| Crystal | Space group | Case | Functional | Remark | Result |
|---|---|---|---|---|---|
| half-Heusler ZrNiSn | F-43m | (110) surface, 8.6 Å film | PBEsol | - | mean nearest-neighbour (NN) spacing 2.529 Å; slab thickness between the outermost nuclei 6.710 Å; shortest nearest-neighbor distance 2.470 Å |
| (11-20)-oriented ordered MgCl1.5Br0.5 surface | P-6m2 | 6.5 Å thick film | PBEsol | - | mean nearest-neighbour (NN) spacing 2.415 Å; slab thickness between the outermost nuclei 5.696 Å; shortest nearest-neighbor distance 2.314 Å |
| (10-10)-oriented Zr3C2N surface | P-31m | 4.9 Å thick film | PBEsol | - | mean nearest-neighbour (NN) spacing 2.130 Å; slab thickness between the outermost nuclei 3.138 Å; shortest nearest-neighbor distance 2.057 Å |
| GeSi2N4 | P21/m | (010) surface, 5.9 Å film | PBEsol | - | mean nearest-neighbour (NN) spacing 1.692 Å; slab thickness between the outermost nuclei 4.953 Å; shortest nearest-neighbor distance 1.613 Å |
| Al3InP2Sb2 | Cm | (010) surface, 8.4 Å film | PBE | - | mean nearest-neighbour (NN) spacing 2.465 Å; slab thickness between the outermost nuclei 7.293 Å; shortest nearest-neighbor distance 2.329 Å |
| (110)-oriented zinc-blende ZnS surface | - | 9.6 Å thick film | PBE | - | mean nearest-neighbour (NN) spacing 2.311 Å; slab thickness between the outermost nuclei 7.956 Å; shortest nearest-neighbor distance 2.275 Å |
| zinc germanium dinitride (ZnGeN2) | R3m | (11-20) surface, 8.0 Å thick film | PBEsol | - | mean nearest-neighbour (NN) spacing 1.846 Å; slab thickness between the outermost nuclei 6.921 Å; shortest nearest-neighbor distance 1.742 Å |
| dibarium nitride (Ba2N) | R-3m | (11-20) surface, 5.9 Å thick film | PBEsol | - | mean nearest-neighbour (NN) spacing 2.488 Å; slab thickness between the outermost nuclei 4.169 Å; shortest nearest-neighbor distance 2.420 Å |
| hafnium(IV) sulfide (HfS2) | P63/mmc | two-dimensional crystal, N = 2 layers | rev-vdW-DF2 | - | mean nearest-neighbour (NN) spacing 2.562 Å; thickness t measured between outermost atomic centres 9.312 Å; mean spacing of neighbouring layers 6.178 Å |
| (11-20)-oriented LiNiOS surface | P3m1 | 4.5 Å thick film | PBEsol | - | mean nearest-neighbour (NN) spacing 1.960 Å; slab thickness between the outermost nuclei 3.283 Å; shortest nearest-neighbor distance 1.821 Å |
| NaSrP | P-62m | (10-10) surface, 6.7 Å film | PBE | - | mean nearest-neighbour (NN) spacing 2.898 Å; slab thickness between the outermost nuclei 5.428 Å; shortest nearest-neighbor distance 2.847 Å |
| HgZnTe2 | R3m | (11-20) surface, 8.8 Å film | LDA | - | mean nearest-neighbour (NN) spacing 2.620 Å; slab thickness between the outermost nuclei 7.440 Å; shortest nearest-neighbor distance 2.561 Å |
| (110)-oriented rock-salt NaCl surface | Fm-3m | 15.8 Å thick film | PBEsol | - | mean nearest-neighbour (NN) spacing 2.753 Å; slab thickness between the outermost nuclei 13.91 Å; shortest nearest-neighbor distance 2.691 Å |
| (11-20)-oriented α-elemental bismuth surface | - | 9.2 Å thick film | PBE | - | mean nearest-neighbour (NN) spacing 3.066 Å; slab thickness between the outermost nuclei 6.720 Å; shortest nearest-neighbor distance 3.066 Å |
| SnGeCr2Te6 | - | sheet | PBE | - | mean nearest-neighbour (NN) spacing 2.693 Å; thickness t measured between outermost atomic centres 3.457 Å; a-axis length 6.984 Å; mean bond length at the Ge site for 4-fold coordination 2.624 Å; mean bond length at the Sn site for 4-fold coordination 2.747 Å |
| TiTaAl2 | Pmmm | (110) surface, 4.6 Å film | PBEsol | - | mean nearest-neighbour (NN) spacing 2.738 Å; slab thickness between the outermost nuclei 2.599 Å; shortest nearest-neighbor distance 2.623 Å |
| (10-10)-oriented hexagonal gallium mononitride surface | - | 5.5 Å thick film | PBEsol | - | mean nearest-neighbour (NN) spacing 1.845 Å; slab thickness between the outermost nuclei 3.653 Å; shortest nearest-neighbor distance 1.819 Å |
| BAlN2 | P3m1 | (11-20) surface, 5.7 Å film | PBEsol | - | mean nearest-neighbour (NN) spacing 1.548 Å; slab thickness between the outermost nuclei 4.666 Å; shortest nearest-neighbor distance 1.448 Å |
| (010)-oriented ordered PtGe0.5Si0.5 surface | Pmc21 | 18.0 Å thick film | PBEsol | - | mean nearest-neighbour (NN) spacing 2.423 Å; slab thickness between the outermost nuclei 16.59 Å; shortest nearest-neighbor distance 2.341 Å |
| HfNbN2 | P-6m2 | (11-20) surface, 4.6 Å film | PBE | - | mean nearest-neighbour (NN) spacing 2.044 Å; slab thickness between the outermost nuclei 2.946 Å; shortest nearest-neighbor distance 1.983 Å |
| NaBiS2 | Fdd2 | (100) surface, 9.9 Å film | PBEsol | - | mean nearest-neighbour (NN) spacing 2.683 Å; slab thickness between the outermost nuclei 7.960 Å; shortest nearest-neighbor distance 2.616 Å |
| (100)-oriented RuIrNiSi6 surface | Imm2 | 5.8 Å thick film | PBEsol | - | mean nearest-neighbour (NN) spacing 2.344 Å; slab thickness between the outermost nuclei 3.979 Å; shortest nearest-neighbor distance 2.302 Å |
| (100)-oriented CeRu2Si2 surface | I4/mmm | 6.2 Å thick film | PBEsol | - | mean nearest-neighbour (NN) spacing 2.500 Å; slab thickness between the outermost nuclei 4.150 Å; shortest nearest-neighbor distance 2.313 Å |
| CaZn2AsSb | P3m1 | (11-20) surface, 4.3 Å film | PBEsol | - | mean nearest-neighbour (NN) spacing 2.591 Å; slab thickness between the outermost nuclei 2.978 Å; shortest nearest-neighbor distance 2.431 Å |
| CoPtGe2 | Pmn21 | (100) surface, 7.2 Å film | PBE | - | mean nearest-neighbour (NN) spacing 2.377 Å; slab thickness between the outermost nuclei 5.546 Å; shortest nearest-neighbor distance 2.328 Å |
| (010)-oriented FeNiB surface | Ima2 | 7.5 Å thick film | PBEsol | - | mean nearest-neighbour (NN) spacing 2.032 Å; slab thickness between the outermost nuclei 6.522 Å; shortest nearest-neighbor distance 1.922 Å |
| Bi3SbO2S4 | - | two-dimensional crystal | r2SCAN | - | mean nearest-neighbour (NN) spacing 2.346 Å; thickness t measured between outermost atomic centres 3.332 Å; a-axis length 4.181 Å; lattice parameter b 10.35 Å; mean bond length at the Sb site for 3-fold coordination 2.121 Å; mean bond length at the Bi site for 3-fold coordination 2.536 Å |
| BiSbTe3 | Cm | two-dimensional crystal, 1L | PBE+D3(BJ) | - | mean nearest-neighbour (NN) spacing 3.030 Å; thickness t measured between outermost atomic centres 7.544 Å; a-axis length 8.589 Å; lattice parameter b 14.87 Å |
| (100)-oriented Mo3Ag2 surface | C2/m | 6.8 Å thick film | r2SCAN | - | mean nearest-neighbour (NN) spacing 2.546 Å; slab thickness between the outermost nuclei 4.990 Å; shortest nearest-neighbor distance 2.495 Å |
| (110)-oriented B2 nickel monoaluminide surface | - | 12.2 Å thick film | PBEsol | - | mean nearest-neighbour (NN) spacing 2.448 Å; slab thickness between the outermost nuclei 10.29 Å; shortest nearest-neighbor distance 2.390 Å |
| gallium monosulfide (GaS) | - | two-dimensional crystal | PBEsol | doubtful | mean nearest-neighbour (NN) spacing 2.327 Å; mean bond length at the Ga site for 4-fold coordination 2.354 Å |
| Al2NP | P3m1 | (11-20) surface, 3.5 Å film | PBEsol | - | mean nearest-neighbour (NN) spacing 1.915 Å; slab thickness between the outermost nuclei 2.784 Å; shortest nearest-neighbor distance 1.784 Å |